Simulation summary

compound	system	theory	remark	binding energy referenced to interstitial hydrogen 8.6 Å inside the silicon (positive when bound, Fermi level at the silicon valence band edge) [eV]
N on Si's site with added H near the interface of nitrided SiO2 on Si(001)	at a depth of 2.6 Å in the Si from interface 1	hybrid DFT (HSE06)	one site in one model; includes a wider rearrangement of the stack; its rebonding leaves an atom further out short of a bond; the passivant doesn't stay bonded at the defect; not checked against measurements	2.63